First-principles data

Formula, Space group, Functional, Result
tetragonal CaMg2Rh2, P4/mbm, DFT-r2SCAN, DOS at the Fermi level 0.27 per eV per atom
CaCd5Cl12, C2/m, r2SCAN+rVV10, effective hole mass for density of states calculations 16 m0; valence-band effective DOS at 300 K 1.7e+21 per cm³; splitting of the top two valence bands 0.00 eV
monoclinic Ni4GeSi3, P21/m, DFT-r2SCAN, V_zz(Ge) -5.32 ×10²¹ V/m²; electric field gradient asymmetry η at the germanium nucleus 0.94; abs(C_Q) for Ge 25.2 MHz; highest nuclear quadrupole resonance frequency of germanium 3.89 MHz
AgNb3O8, Ibam, DFT-r2SCAN, compression modulus 195 GPa